Calculated properties

r2SCAN+rVV10 gives the (110) surface plane of inverse Heusler Fe2CoGe (d_slab = 4.0 Å) a net magnetic moment μ of 1.87 μB per atom.

PBEsol predicts that Si substituting for Ge in Mn3Fe2Ge3 [P63/mcm] (1 in 12) has a DOS within ~0.4 eV of E_F of 0.784 states/eV per atom, a spin polarization near the Fermi level of -42.66 %, a M_tot per cell of 46.58 Bohr magnetons and a largest single-site spin moment (m_max) of 2.901 Bohr magnetons.

PBEsol predicts that the (010) surface plane of HfZrCu3 [#63] (d_slab = 12.6 Å) has a DOS within ~0.2 eV of E_F of 0.572 states/eV per atom.

PBEsol predicts that Sn_{Ga} in CaAg2Ga2 [#139] (1 out of 18) has a substitution energy of 0.02 eV.

r2SCAN+D3(BJ) predicts that the (11-20) surface plane of RbLuO2 [#194] (d_slab = 8.5 Å) has an E_vac − E_CBM of 0.84 eV.

HSE06 gives Nb2Al3Pt3 [#59] an elastic-constant Debye temperature T_D of 365.2 K.

r2SCAN predicts that Sc2SbTe [R-3m] has a mean atomic volume of 25.6 Å³ per atom.

HSE06 gives He_{i}^0 in PdAg2GaF6 [#2] (30 atoms per supercell) (remark: doubtful: the average over energy may be far from the value at the Fermi level itself, and can even change the other way) a DOS within ~0.4 eV of E_F of 0.238 states/eV per atom.

mBEEF gives the (11-20) surface plane of BaMgPdAl [#160] (d_slab = 8.9 Å) (remark: doubtful: it includes the strain energy of another functional's geometry) a specific surface energy of 0.70 J/m².

PBEsol predicts that Hf2FeNi6 [#12] has a DOS within ~0.4 eV of E_F of 0.960 states/eV per atom, a spin polarization near the Fermi level of -25.35 % and a largest single-site spin moment (m_max) of 1.944 Bohr magnetons.

MACE-MPA-0+D3(BJ) (machine-learned potential) gives Al_{Sn} (next to 3 S and 3 Se) in ordered HfSnS2.5Se1.5 [#156] (1 out of 6) a substitution energy of -0.79 eV.

r2SCAN predicts that Ga_{Si}^0 in ordered Ba0.5Ca0.5GaSi [#194] (36 atoms per supercell) has a mean radial displacement of the defect's first coordination shell (positive outward) of -0.004 Å and a maximum displacement of a host atom from its unrelaxed position of 0.101 Å.

PBEsol+DMFT predicts that Li_{Fe} in L10 NiFe [#123] (1 out of 16) has a highest long-lived on-site d-electron moment in the paramagnetic (PM) phase of 2.321 Bohr magnetons and a maximum instantaneous local moment of a d shell of 2.622 Bohr magnetons.

PBEsol predicts that the (100) surface plane of Pd5Au2Sb [#139] (d_slab = 8.2 Å) has a work function φ of 5.04 eV.

PBEsol predicts that ordered Zr0.5Ti2.5Co2Si3 [#38] has an enthalpy of formation of -0.86 eV/atom.

r2SCAN predicts that C substituting for N (site 3 of 8) in InAlN2 [Pm] (1 in 16) has a length of lattice vector a of 7.824 Å, a cell parameter along the b axis of 3.321 Å, a lattice constant c of 7.988 Å, a mean distance between the dopant and its 4 nearest neighbours of 2.065 Å and a relative variation of the volume per atom of 0.894 %.

N12 predicts that Fe_{Zr} in ZrGeO4 [#15] (1 out of 4) has a M_tot per cell of 4 Bohr magnetons and a largest single-site spin moment (m_max) of 3.227 Bohr magnetons.

MS0 gives Y6Bi2SbO6 [#69] a calculated electronic band gap of 0.00 eV.

PBEsol predicts that Ba6Au3SbAs2 [#71] (remark: doubtful) has a hole effective mass (harmonic mean over directions) of 0.456 m_e.

r2SCAN predicts that the (100) surface plane of Au3Cu [#139] (d_slab = 4.0 Å) (remark: doubtful) has a work function φ of 5.14 eV.

r2SCAN+rVV10 gives a neutral F interstitial in Rb2OsF6 [P-3m1] (27-atom cell, from the pure elements) (remark: doubtful: it includes the strain energy of another functional's geometry) a defect formation enthalpy ΔH_f of -2.07 eV.

TASK predicts that Ti_{Al}^0 (next to 10 Al and 2 Ti) in TiAl7 [#225] (32 atoms per supercell) has a DOS within ~0.4 eV of E_F of 0.483 states/eV per atom.

PBEsol predicts that Ti_{Mo}^0 (next to 6 Mo and 2 Ti) in TiMo3 [#65] (36 atoms per supercell) (remark: doubtful: the average over energy may be far from the value at the Fermi level itself, and can even change the other way) has a DOS within ~0.4 eV of E_F of 0.892 states/eV per atom.

r2SCAN+D4 predicts that P_{Ga}^0 (site 3 of 3) in Ga3Al2N4P [#8] (30-site supercell, all Δμ = 0 relative to the elemental phases) (remark: doubtful: it includes the strain energy of another functional's geometry) has a defect formation enthalpy ΔH_f of 2.85 eV.